Crystal  Space group  Theory  Remark  Alloy formation enthalpy from the Fm-3m parent compounds TaC and WC [meV per atom]
TaW3C4  No. 221  DFT-LDA  doubtful: it includes the strain energy of another functional's geometry  -11.43